First-principles data

- CdLi2I4 in P-42m: r²SCAN calculated bandgap energy 3.1 eV